Calculated properties

- rhombohedral GeSe in R3m: vdW-DF-cx formation enthalpy -0.25 eV per atom; vs experiment: GeSe (Pnma): formation enthalpy -50.3 kJ/mol (298.15 K)